beta-krypton(II) fluoride | DFT (LDA) | cell volume per atom 17.4 Å³/atom